First-principles data

HfZrO$_{4}$ (hafnium zirconate) (Pc), Co replacing Hf ($\mathrm{Co_{Hf}}$), polar orthorhombic phase, Hf and Zr in alternate (001) planes, charge -1, spin 2, about C1 symmetry, nucleus: Zr with 7 O at 2.00 to 2.29 Å, 3.54 Å from the atom with the most spin
functional: HSE06
remark: hardly checked against measurements for such a metal; the isotropic part is numerically unsure by about 3 MHz; the isotropic part lacks core polarization
isotropic ⁹¹Zr hyperfine coupling a: -1.87 MHz